Simulation summary

Ta6TiHfSi4 (Amm2) by LDA => mean density of states in a window of roughly ±0.4 eV centred on E_F 0.587 states/eV per atom
GaNiIrLi (Imm2) by r2SCAN => mean density of states in a window of roughly ±0.4 eV centred on E_F 0.331 states/eV per atom, highest Γ-point phonon frequency of the simulation cell 475.5 cm⁻¹
RhLa2 (Pnnm) by BEEF-vdW => mean density of states in a window of roughly ±0.4 eV centred on E_F 1.118 states/eV per atom
GaAl2Co2Ir (I4/mmm) by HSE03 => mean density of states in a window of roughly ±0.4 eV centred on E_F 0.325 states/eV per atom, spin polarization near the Fermi level -21.42 %, largest single-site spin moment (m_max) 1.073 μ_B
Au4Rh3Ru (C222) by PBEsol => mean density of states in a window of roughly ±0.4 eV centred on E_F 1.372 states/eV per atom, G_VRH 66.31 GPa, E_Hill 181.7 GPa, highest Γ-point phonon frequency of the simulation cell 209.7 cm⁻¹, ΔE_mix vs. I41/amd RhAu and I41/amd RuAu 10.18 meV per atom, Poisson's ratio (Voigt–Reuss–Hill average) 0.370
Sn4AgIr (P4/mmm) by PBEsol => mean density of states in a window of roughly ±0.4 eV centred on E_F 0.435 states/eV per atom, highest Γ-point phonon frequency of the simulation cell 166.3 cm⁻¹
NbTaN2 (Fmmm) by MS0 => mean density of states in a window of roughly ±0.4 eV centred on E_F 0.649 states/eV per atom
Rh3FeMn2Zr6 (Cmmm) by HSE06 => mean density of states in a window of roughly ±0.4 eV centred on E_F 0.343 states/eV per atom, highest Γ-point phonon frequency of the simulation cell 276.9 cm⁻¹
Mo3Nb (Immm) by r2SCAN-L => mean density of states in a window of roughly ±0.4 eV centred on E_F 0.558 states/eV per atom
Co6Ti4ScLu (I4/mmm) by vdW-DF => mean density of states in a window of roughly ±0.4 eV centred on E_F 0.943 states/eV per atom, spin polarization near the Fermi level 6.28 %, largest single-site spin moment (m_max) 0.655 μ_B
Sc4TiVNi6 (C2/m) by BEEF-vdW => mean density of states in a window of roughly ±0.4 eV centred on E_F 0.993 states/eV per atom
MnHfGe (P-62m) by vdW-DF-cx => mean density of states in a window of roughly ±0.4 eV centred on E_F 0.674 states/eV per atom, spin polarization near the Fermi level -6.80 %, largest single-site spin moment (m_max) 2.814 μ_B
Ti6CN5 (R32) by r2SCAN+rVV10 => mean density of states in a window of roughly ±0.4 eV centred on E_F 0.535 states/eV per atom, spin polarization near the Fermi level 45.73 %, largest single-site spin moment (m_max) 0.397 μ_B
PtCoMoTa (P-1) by HSE06 => mean density of states in a window of roughly ±0.4 eV centred on E_F 0.397 states/eV per atom
NbScSi (P4/nmm) by HSE03 => mean density of states in a window of roughly ±0.4 eV centred on E_F 0.661 states/eV per atom
BiMn2S (C2/m) by LDA => mean density of states in a window of roughly ±0.4 eV centred on E_F 0.609 states/eV per atom, spin polarization near the Fermi level -36.98 %, largest single-site spin moment (m_max) 4.142 μ_B